We ran optB88-vdW on MgPbHg2Te4 [I-42m] and found that its electron effective mass is 0.26 m₀.

When Al4GaAs5 [I-4] is calculated with vdW-DF3-opt1 (remark: doubtful), the electron effective mass is 0.33 m₀.